{"formula": "hexagonal GaN", "case": "complex of a Ga vacancy and an O-for-N substitution (V_Ga–O_N), charge 0, spin 1, about Cs symmetry, nucleus: N with 3 Ga at 1.92 to 1.93 Å, with the most spin, mean of 2 alike", "xc": "DD-PBE0 on HSE06 geometries", "remark": "the ground state is unsure", "isotropic hyperfine parameter A_iso of ¹⁴N [MHz]": 16.5, "¹⁴N anisotropic hyperfine constant b (A∥ = a + 2b) [MHz]": 18.4, "quadrupolar coupling constant CQ for nitrogen-14 [MHz]": 3.90, "integrated spin magnetization in the atom's Voronoi volume [electrons]": 0.803}
{"formula": "bare Cu(111)", "case": "ordered monolayer of the amine C10H6F17N (R-NH2 → RNH2*, R = 1H,1H,2H,2H-perfluorodecyl), 3.04 molecules per nm², 1 per cell", "xc": "rev-vdW-DF2", "remark": "this kind of calculation missed its lab check", "monolayer thickness (top atom of the uncoated surface to top atom of the molecules, excluding H) [Å]": 12.1}
{"formula": "isolated neutral Ne–Re diatomic system", "case": "spin treatment: unrestricted, state: lowest found", "xc": "scalar-relativistic ωB97M-V", "remark": "unlike r2SCAN's", "net number of unpaired spins at a separation of 0.6 Å": 1, "net number of unpaired spins at a separation of 1.2 Å": 1, "net number of unpaired spins at a separation of 1.6 Å": 5}
{"formula": "Zr-alloyed SrTiO3 perovskite with 1 Zr on the Ti sublattice per 4 formula units", "case": "(110) epitaxial film at a biaxial misfit strain of -2%, P1 phase, pseudocubic axes chosen so that a ≤ b", "xc": "GGA-PBEsol", "remark": "the same calculation in r2SCAN+rVV10 missed its lab check; for one orientation of the dopants; the cell is polar, so this may be a frozen ferroelectric's response; r2SCAN+rVV10 missed a lab check of how strain shifts anatase's soft mode; omits the quantum motion that keeps real SrTiO3 non-polar", "frequency of the soft mode polarized along a [cm⁻¹]": 51, "polar soft-mode frequency ωSM along b [cm⁻¹]": 132, "ω_soft (E ∥ c) [cm⁻¹]": 78, "fraction of the a-axis ionic permittivity due to the soft mode": 0.10, "relative contribution of the soft mode to the lattice dielectric constant along b": 0.15, "fraction of the c-axis ionic permittivity due to the soft mode": 0.75}
{"formula": "BCl3 adsorbed on bare RuAl(110)", "case": "coverage 1.00 per nm², reacted: split into BCl2 (on Ru) and Cl (on Al and Ru), 1 B-Cl bond opened", "xc": "r2SCAN+rVV10", "remark": "this method missed its lab check; other products may be lower", "ΔE_ads, reactive, from the gas phase (exothermic < 0) [eV]": -2.76}
{"formula": "pseudomorphic Ni film on Au(110)", "xc": "rev-vdW-DF2", "remark": "the same calculation in r2SCAN+rVV10 missed its lab check on wetting; two layers have merged into one denser, buckled layer", "incremental formation energy per atom of layer 3 vs. unstrained bulk metal [eV]": -0.11}
{"formula": "Bi-doped polar orthorhombic ZrO2 (Pca2₁) with Bi on 18.8% of cation sites and charge-compensating vacancies on 4.69% of O sites", "case": "cell and ions relaxed to zero stress, single Zr26Bi6O61 SQS cell, single-domain state, 1 along the long axis, 3 along P measured from the fluorite phase", "xc": "r²SCAN", "remark": "not checked against measurements; a more distorted form of the stress-free polar phase is lower", "film piezoelectric modulus d33,f under substrate clamping, along c [pm/V]": -2.90}
{"formula": "bare Rh(111)", "case": "Si atom (in C4H13NSi2; bonded to N and C, and to 3 Rh of the surface) of reacted SiMe3(NHSiMe3) (split into C4H13NSi2 (on Rh) and 2 × CH3 (on Rh)), coverage 1.01 per nm²", "xc": "RPBE ΔSCF on r2SCAN+rVV10 geometries", "remark": "not checked against measurements; other products may be lower", "core-level Si 2p3/2 binding-energy shift (relative to Si bonded to N and 3 C in gaseous SiMe3(NHSiMe3), after adding the adsorbate-free surface's work function) [eV]": -0.79}
{"formula": "amorphous In-Ga-Zn oxide (In:Ga:Zn = 1:1:2)", "case": "Zn atom (with a share of the trapped electrons; neighbours O at 1.96, 2.01 and 2.10 Å; nearest metal In at 2.75 Å; 1.94 Å from the defect) at an O vacancy holding one H (charge -1; as H on metal; the missing O was bonded to 2 In and 2 Zn; nearest metals In at 1.7 Å, Zn at 1.9 Å, Zn at 2.0 Å, Zn at 2.6 Å and Zn at 3.3 Å)", "xc": "LAK on r2SCAN geometries", "remark": "such values missed their lab check; a learned potential made the glass; it may ionize in a larger cell; metals trap two of the electrons, and in HSE06 such forms are almost never as stable as charge +1; includes a lasting rearrangement of the glass", "zinc-67 quadrupolar coupling C_Q [MHz]": 14.1, "quadrupole asymmetry parameter η": 0.69}
{"formula": "HfO4Zr", "sg": "Pc", "case": "complex of an O vacancy and an Al-for-Hf substitution (V_O–Al_Hf), ordered alloy, lowest-energy configuration for each charge state", "xc": "HSE", "remark": "the supercell may bias an open shell's anisotropy; its two charges lie on unlike sites or axes; not checked against measurements", "CTL (+1/0) referenced to the valence band edge, cell volume changed hydrostatically by -1.5% [eV]": 4.005, "CTL (+1/0) referenced to the valence band edge, cell volume changed hydrostatically by +1.5% [eV]": 4.289, "ε(+1/0) − E_VBM at -2% biaxial (001) strain [eV]": 4.056, "ε(+1/0) − E_VBM at +2% biaxial (001) strain [eV]": 4.284, "CTL (+1/0) referenced to the valence band edge at -1% strain, uniaxial loading along [100] [eV]": 4.120, "CTL (+1/0) referenced to the valence band edge at +1% strain, uniaxial loading along [100] [eV]": 4.172}
{"formula": "elementary step CCHCH(O)CC* + * → CCCHO* + CHC* on Ru(10-15)", "xc": "optB88-vdW//rev-vdW-DF2", "remark": "not checked against measurements", "ΔEr (each adsorbed species calculated separately) [eV]": -0.69}
{"formula": "isolated neutral B–Ir diatomic system", "case": "pair energy minus the sum of the isolated-atom energies, lowest state found", "xc": "scalar-relativistic LDA", "remark": "not checked against measurements; lacks spin-orbit coupling, which matters here", "interaction energy ΔE_int at 1.3 Å [eV]": -0.264, "interaction energy ΔE_int at 1.4 Å [eV]": -3.855, "interaction energy ΔE_int at 1.5 Å [eV]": -5.815}
{"formula": "the reaction MoO2Cl2* → MoO2Cl* + Cl* on Mo(321) precovered with 10.8 O per nm²", "case": "1.11 nm² cell", "xc": "RPBE//rev-vdW-DF2", "remark": "the layer rearranges into a higher form than its reference, and a lower one may exist; further bonds break past the saddle", "saddle-point energy with respect to the gaseous reactant [eV]": -0.30}
{"formula": "monoclinic (P21/c) ZrO2 with Ca on 3.12% of the cation sites and compensating vacancies on 1.56% of the O sites", "case": "clamped to the polar phase's (001) plane at -1% biaxial strain, in its own lowest orientation, one quasi-random Zr31CaO63 cell", "xc": "HSE06 on r2SCAN+rVV10 geometries", "remark": "not checked against measurements", "total energy relative to the ferroelectric orthorhombic (Pca2_1) film [meV per formula unit]": -43.8}
{"formula": "bare amorphous InGaZnO4", "case": "C atom (bonded to 3 H and C; C-C 1.51 Å) of intact adsorbed AlMe2(OiPr), coverage 0.86 per nm²", "xc": "HSE06 ΔSCF on r2SCAN+rVV10 geometries", "remark": "its lab check passed, but had no case like this; one small patch, and a learned potential made the glass", "binding energy Eb of the carbon 1s level with respect to the vacuum level of the surface without adsorbates (calibrated to one measured line) [eV]": 290.52}
{"formula": "SiH3SiH2SiH2* → SiH2SiH2* + SiH3* on TiSi(210) (Si-term., b < c < a)", "xc": "optB88-vdW//rev-vdW-DF2", "remark": "not checked against measurements; an adsorbate has partly split", "ΔEr (each adsorbed species calculated separately) [eV]": -0.23}
{"formula": "SiC", "sg": "F-43m", "case": "cleavage on the (111) plane, cut between atomic planes 1.89 Å apart, with Si outermost on one side and C on the other", "xc": "r²SCAN", "remark": "may depend on the slab's thickness", "unrelaxed cleavage energy at full separation [J/m2]": 7.482}
{"formula": "O2 interstitial in amorphous In-Zn oxide with a cation ratio of In:Zn = 2:1", "case": "at a site beside a void where it rests at charge 0 as a triplet O2 molecule, with O bonded to Zn at 2.18 Å, In at 2.62 Å, and O bonded to In at 2.59 Å, Fermi level at the conduction band minimum, against O2 gas", "xc": "r²SCAN", "remark": "a learned potential made the glass; not checked against measurements, and a related check on crystals missed; without dispersion; one site in one model; in a larger cell the conduction band may take its electrons", "defect formation energy, q = -2 [eV]": 1.15}
{"formula": "wurtzite GaN with 16.7% La on the cation sublattice", "case": "(0001) film, 0% biaxial strain, one Ga40La8N48 SQS", "xc": "r²SCAN", "remark": "not checked against measurements", "longitudinal sound velocity v33^D [km s⁻¹]": 6.84}
{"formula": "Ga2O3 in the amorphous phase", "case": "O atom (bonded to 4 Ga; to 3 Ga without the defect; 3.56 Å from the defect) at interstitial H (charge -1; as a hydroxyl; nearest metals Ga at 2.4 Å, Ga at 2.5 Å, Ga at 2.5 Å, Ga at 2.6 Å and Ga at 2.7 Å)", "xc": "HSE06 on r2SCAN geometries", "remark": "such values missed their lab check; a learned potential made the glass; metals trap two of the electrons, and in HSE06 such forms are almost never as stable as charge +1; includes a lasting rearrangement of the glass", "NQCC C_Q for ¹⁷O [MHz]": 2.80}
{"formula": "rearranged form of bare C54-TiSi2(001), after adsorbing 3.8 Cl per nm²", "case": "periodic surface cell, 1.57 nm² in area", "xc": "r2SCAN+rVV10", "remark": "a rebuilt layer, which a real surface needn't reach", "avg. Bader partial charge prior to modification, surface Ti binding 1 added Cl [e]": 1.25, "final-state mean Bader charge of surface titanium bonded to 1 added Cl [e]": 1.43, "mean interatomic distance prior to modification along the retained back-bonds to Si and Ti neighbours, for surface Ti later bound to 1 newly introduced Cl [Å]": 2.636, "⟨d⟩ after modification (intact back bonds to Si and Ti, surface Ti with 1 added Cl) [Å]": 2.759}
{"formula": "clean Cu2O(111) surface", "case": "ordered monolayer of the carboxylic acid C7H6O2 (R-COOH → RCOO* + H*, R = phenyl, H* on a surface anion), 4.84 molecules/nm², 3 per cell", "xc": "rev-vdW-DF2", "remark": "this kind of calculation missed its lab check; a non-stoichiometric surface may be more stable; not every molecule is bonded to the surface; protons moved, so the layer isn't quite the equation's product; includes a rearrangement of the surface", "monolayer thickness (top atom of the uncoated surface to top atom of the molecules, excluding H) [Å]": 6.2}
{"formula": "a-Al2O3/bixbyite In2O3(001)", "case": "O atom (bonded to 2 Al at 1.77 to 1.90 Å and 1 In at 2.11 Å; 1.6 Å from the defect's centre; 0.7 Å into the amorphous Al2O3 from the interface) at an O vacancy (charge +2; 1.2 Å into the amorphous Al2O3 from the interface) in a stack", "xc": "HSE", "remark": "one small model of the interface", "IAO atomic charge of oxygen in the electronic ground state [e]": -0.87}
{"formula": "Co", "sg": "P63/mmc", "case": "free-standing 1.19 nm thick (0001) film, 6 atomic layers", "xc": "GGA-PBEsol", "remark": "this method missed its lab check on elements' work functions", "Φ [eV]": 5.13}